Calculated properties

RPBE run on cubic Ba4Bi3 in I-43d, cubic, (100) facet (remark: on (100), O next to Ba, H to Ba and Bi) finished: RPBE activation energy for H2O* dissociation = 0.34 eV, H2O dissociation TS energy (RPBE) = -0.26 eV, final-state energy EFS for H2O dissociation (adjacent fragments, RPBE) = -0.94 eV